First-principles data

Formula & Space group & Functional & Remark & Top optical phonon [cm⁻¹] \\
\hline
cubic TlAgSe & F$\bar{4}$3m, #216 & r²SCAN+rVV10 & without LO-TO splitting & 93 \\
CsHfF5 & Pnma & r2SCAN meta-GGA & without LO-TO splitting & 641 \\
TlCuI2 & I4/mcm & r²SCAN+rVV10 & without LO-TO splitting & 161 \\
tetragonal AlVO$_{4}$ & I4$_{1}$/a, #88 & r2SCAN meta-GGA & without LO-TO splitting & 875 \\
hexagonal BiTeCl & P6$_{3}$mc, #186 & r²SCAN+D4 & without LO-TO splitting & 194 \\
KAsS2 & C2/c & r²SCAN+rVV10 & without LO-TO splitting & 378 \\
monoclinic PbC$_{4}$O$_{4}$ & C2/m, #12 & r²SCAN+rVV10 & without LO-TO splitting & 1796 \\
rhombohedral Pb$_{2}$PoSe & R$\bar{3}$m, #166 & r2SCAN meta-GGA & without LO-TO splitting & 109 \\
hexagonal LiBaSb & P6$_{3}$/mmc, #194 & r2SCAN meta-GGA & without LO-TO splitting & 325 \\
trigonal BiTiSbO$_{6}$ & P312, #149 & r2SCAN meta-GGA & without LO-TO splitting & 666 \\
monoclinic Zr$_{2}$VO$_{5}$(PO$_{4}$) & C2/m, #12 & r2SCAN meta-GGA & without LO-TO splitting & 1189 \\
orthorhombic CaZrO$_{3}$ & - & r2SCAN meta-GGA & without LO-TO splitting & 770 \\